| compound | space group | case | theory | volume [Å³ per atom] |
|---|---|---|---|---|
| GeSn | P3m1, no. 156 | ε_biax = -2.4% in the (0001) plane | PET-OMat-S (machine-learned potential) | 29.1 |
| In2NP | Cm, no. 8 | - | PET-OMAD-S (machine-learned potential) | 20.0 |
| Hf2N5W2 | C2/m, no. 12 | - | LDA | 11.0 |
| CdPbSSe | Pmm2, no. 25 | - | PET-OMat-S (machine-learned potential) | 33.0 |